First-principles data

a-InGaZnO (In:Ga:Zn = 3:2:1), O atom (bonded to 2 Ga and 2 Zn; 3.28 Å from the defect) at interstitial H (charge -1; as H on metal; nearest metals Zn at 1.7 Å, In at 1.8 Å, In at 2.6 Å, In at 3.3 Å and Ga at 3.7 Å) by r²SCAN (remark: not checked against measurements; a learned potential made the glass; usually not the lowest form at this charge; without the cell's charged background, about 0.2 eV higher per unit of positive charge; with the core hole its sign may differ) → O 1s binding energy shift without final-state effects, relative to the O average in the defect-free film 0.26 eV, initial-state O 1s core-level shift (CLS) from the same atom's binding energy in the pristine structure 0.34 eV
gas-phase dissociative ionization e⁻ + CoCp(C2Me2) → CoCp + MeC≡CMe⁺ + 2 e⁻, C2Me2: 2-butyne by r2SCAN-D4//ωB97X-D3(BJ) (remark: not checked against measurements; a ground state's spin is unsure) → thermodynamic energy threshold E_thr at 0 K 11.46 eV
missing O atom with S added, near the boundary of amorphous HfO2 on amorphous InGaZn4O7, 0.6 Å into the amorphous InGaZn4O7 from interface 1 by HISS (remark: one site in one model; shallow levels aren't counted; the passivant doesn't stay bonded at the defect; includes a wider rearrangement of the stack; a more oxidized form may be more stable; a charge that is stable in HSE06 wasn't tried in r2SCAN) → thermodynamically stable charge state with E_F at the valence band maximum of amorphous InGaZn4O7 6 e
RuAl(110)/O-terminated α-quartz SiO2(0001) coincidence interface with Mn substituted on Ru sites, substituting on the most open Ru site, one solute atom per 1.26 nm², matched at 10:6 surface cells, rotated by 0°, SiO2 strained by 1.1% and -1% by r²SCAN (remark: not checked against measurements; an idealized interface, with no sites tried inside the SiO2; the partner has distorted; the host has moments that may be an artifact; the interface was relaxed in a higher electronic state) → solute segregation energy, referenced to a substitutional site in bulk RuAl (negative values favour segregation) -1.07 eV
CH3CH2OH adsorbed on Rh(111) precovered with 1.9 (MeCp) per nm², 1.57 nm² cell by r2SCAN+rVV10//rev-vdW-DF2 (remark: the same calculation in rev-vdW-DF2 missed its lab check on clean surfaces; the slab's lower magnetic state isn't used; the clean surface's cell may differ in width; it binds differently on the clean surface) → ΔE_ads relative to the clean surface (positive = weaker adsorption) 0.16 eV
gas-phase reaction Si(CH3)4 + SiH3N(CH3)2 → Si(CH3)3(N(CH3)2) + SiH3CH3 by CCSD(T)//ωB97X-D3(BJ) (remark: not checked against measurements) → enthalpy change from reactants to products at 298 K -7.3 kJ mol⁻¹
In-Zn-O in the amorphous phase (In:Zn at. ratio 1:2), O atom (bonded to 1 In and 3 Zn at 1.95 to 2.16 Å), defect-free, quenched sample 6 by HSE06 on r2SCAN geometries (remark: such values missed their lab check; a learned potential made the glass) → C_Q(¹⁷O) 2.33 MHz
bare CoSi2(111), ending in a Si-Co-Si trilayer, ordered monolayer of the amine C12H27N (R-NH2 → RNH2*, R = dodecyl) by BEEF-vdW on rev-vdW-DF2 geometries (remark: this kind of calculation missed its lab check; at one density or more, not every molecule is bonded to the surface) → packing density with the lowest energy per molecule among 3.28, 4.1 and 5.47 4.10 molecules/nm²
theta-Al2O3 (space group C2/m, monoclinic), vacancy–hafnium defect pair (Vac(O)–Hf(Al)), charge 0, spin 1/2, on the Al site with 6 O at a mean 1.93 Å and the O site with 3 Al at a mean 1.79 Å, about Cs symmetry, nucleus: Hf with 5 O at 2.07 to 2.27 Å, part of the defect and with the most spin by r2SCAN on HSE06 geometries (remark: hardly checked against measurements for such a metal; the orbital term is left out, and may be large; the isotropic part lacks core polarization) → ¹⁷⁷Hf isotropic hyperfine parameter a_iso 45.2 MHz, axial part (A∥ − A_iso)/2 of the ¹⁷⁷Hf hyperfine tensor -15.4 MHz
product-side complex in the gas-phase protolytic ligand exchange ZrHF3 + H2 → ZrH2F2 + HF, singlet by r2SCAN-D4//ωB97X-D3(BJ) (remark: not checked against measurements) → ΔH_298 with respect to the isolated reactants 194.3 kJ mol⁻¹
Ga-Zn-O in the amorphous phase (Ga:Zn at. ratio 2:1), Ga atom (bonded to 4 O; 3.08 Å from the defect) at interstitial H (charge -1; as H on metal; nearest metals Ga at 1.7 Å, Zn at 1.8 Å, Ga at 2.2 Å, Zn at 3.0 Å and Ga at 3.1 Å) by r²SCAN (remark: such values missed their lab check; a learned potential made the glass; usually not the lowest form at this charge) → ⁷¹Ga quadrupolar coupling constant C_Q 20.9 MHz, asymmetry η_Q of the quadrupole coupling tensor 0.52
amorphous In-Zn oxide (In:Zn = 2:1), In atom (bonded to 6 O; 4.00 Å from the defect) at interstitial H (charge +1; as a hydroxyl; nearest metals Zn at 2.4 Å, In at 2.5 Å, In at 2.6 Å, In at 2.7 Å and Zn at 2.8 Å) by r²SCAN (remark: not checked against measurements; a learned potential made the glass; without the cell's charged background, about 0.2 eV higher per unit of positive charge; with the core hole its sign may differ) → In 1s binding energy shift without final-state effects, relative to the In average in the defect-free film 0.05 eV, initial-state In 1s core-level shift (CLS) from the same atom's binding energy in the pristine structure 0.11 eV
tetragonal (P42/nmc) ZrO2 with La on 3.12% of the cation sites, Sc on 3.12% of the cation sites and compensating vacancies on 1.56% of the O sites, stress-free, one quasi-random Zr30LaScO63 cell by r2SCAN+rVV10 → effective coordination of La atoms 7.7, mean bond distance of La to its bonded neighbours 2.434 Å, effective coordination of Zr atoms 6.7, mean bond distance of Zr to its bonded neighbours 2.154 Å, effective coordination of Sc atoms 6.1, mean bond distance of Sc to its bonded neighbours 2.142 Å
In-Ga-O in the amorphous phase (In:Ga at. ratio 3:1), O atom (bonded to 3 In; 1.50 Å from the defect) at an O vacancy holding two H (charge +2; as one H on metal and a hydroxyl; the missing O was bonded to 4 In; nearest metals In at 2.2 Å, In at 2.2 Å, In at 2.2 Å, In at 2.7 Å and In at 3.8 Å) by r²SCAN (remark: not checked against measurements; a learned potential made the glass; without the cell's charged background, about 0.2 eV higher per unit of positive charge; with the core hole its sign may differ) → O 1s binding energy shift without final-state effects, relative to the O average in the defect-free film 0.35 eV, initial-state O 1s core-level shift (CLS) from the same atom's binding energy in the pristine structure 0.76 eV
Ta3N5 (space group Cmcm, orthorhombic), rhodium-on-tantalum substitution, on the 8f site with 6 N neighbours at a mean 2.09 Å by HSE06 (remark: less sure for a partly filled d or f shell; a charge may not be stable) → (4+/3+) transition level above the valence band 0.56 eV, (4+/3+) transition level below the conduction band 1.71 eV, (3+/2+) triple donor level above the valence band 0.61 eV, (3+/2+) triple donor level below the conduction band 1.66 eV
TiO2(001) (anatase, hydroxylated, terminal OH at 4.7 nm⁻²), surface Ti atom (bonded to 5 O, and to N of the adsorbate; 1.5 Å below the adsorbate-free surface's top heavy atom) beside intact adsorbed SiMe2(NMe2)2, coverage 0.78 per nm² by PBEsol ΔSCF on r2SCAN+rVV10 geometries (remark: its lab check passed, but had no case like this; the real surface's full reconstruction is left out; at best metastable, as a reacted form is lower; less sure, as electrons probably drifted into a level that the hole pulls down; less sure for a transition metal in a compound) → Ti 2p3/2 BE shift from the substrate signal -0.14 eV